formula  space group  system  functional  work function [eV]
Zr2Sn  P63/mmc  (11-20) surface, 10.0 Å film  HISS  4.16